rev-vdW-DF2//r2SCAN+rVV10 predicts that the reaction H* + H* → H2(g) (recombinative desorption) at facing atoms of two dimer rows (Si-H and Ge-H) on H-covered Si(001)-2×1 (surface supercell of 2.36 nm²) (remark: not checked against measurements; the path was followed in a higher electronic state) has an E_rxn, adsorbed final state, no desorption of 1.91 eV and a desorption energy of the gas-phase product of 0.06 eV.
HSE06 on r2SCAN geometries predicts that a Ga atom (with a share of the trapped electrons; neighbours O at 1.83, 1.89 and 1.91 Å; nearest metal In at 2.66 Å; 1.68 Å from the defect) at an O vacancy (charge 0; the missing O was bonded to 1 In, 1 Ga and 1 Zn; nearest metals In at 1.6 Å, Ga at 1.7 Å, Zn at 2.2 Å, Zn at 3.0 Å and Ga at 3.6 Å) in amorphous InGaZnO4 (remark: such values missed their lab check; a learned potential made the glass) has a ⁷¹Ga quadrupole coupling constant (C_Q) of -11.8 MHz and a quadrupolar asymmetry of 0.78.
r²SCAN gives a Zn atom (bonded to 4 O; 3.87 Å from the defect) (the lower in coupling of 2 such) at an O vacancy holding two H (charge 0; as two H on metals; the missing O was bonded to 1 Ga and 2 Zn; nearest metals Zn at 1.8 Å, Zn at 1.9 Å, Ga at 2.4 Å, Zn at 3.3 Å and Ga at 3.3 Å) in amorphous In-Ga-Zn oxide (In:Ga:Zn = 1:1:4) (remark: such values missed their lab check; a learned potential made the glass; the sign means little, as η is near 1) a nuclear quadrupole coupling constant C_Q of ⁶⁷Zn of -21.7 MHz and a quadrupolar asymmetry of 0.96.
RPBE on r2SCAN+rVV10 geometries gives one Li atom on a free-standing trigonal-prismatic (1H) MoS2 monolayer missing two adjacent S atoms from its upper face (remark: not checked against measurements) a penetration barrier from above, relative to the landing site of 4.49 eV and an Ea for penetration of the sheet from below, from the landing site of 4.44 eV.
PBEsol + defect scattering theory predicts that substitutional Mo (MoCu) in Cu (Fm-3m) has a Δρ0/c in the dilute limit of 17.9 μΩ cm per at.%.
rev-vdW-DF2 gives Ni(CH2CHCH)_ads on nickel (111) (remark: this method missed its lab check) a formation energy, ΔE_form, using solid Ni, CH4 gas and H2 gas as references of 3.53 eV.
r2SCAN+rVV10 + harmonic transition-state theory on rescaled r2SCAN geometries and vibrations predicts that O migration by the interstitial mechanism in Ru (P63/mmc) (in the fastest direction, along [001], under 1 bar of O2, as if the solution stayed dilute and no compound formed) (remark: the same calculation in r2SCAN missed its lab check on diffusivities; reaching this path from the most stable site may cost more) has a common logarithm of the permeability coefficient in atoms per metre per second at 100 °C of -13.4, a common logarithm of the permeability coefficient in atoms per metre per second at 400 °C of 0.4 and a common logarithm of the permeability coefficient in atoms per metre per second at 800 °C of 6.8.
transition-state theory on r2SCAN+rVV10 gives a single Cu adatom on bare α-quartz SiO2(0001), closed by siloxane bridges (remark: this method missed its lab check on barriers; the prefactor is assumed, and may be tenfold off) a rate constant k_hop(25 °C) per path, second easiest direction of 1.5e+11 s⁻¹.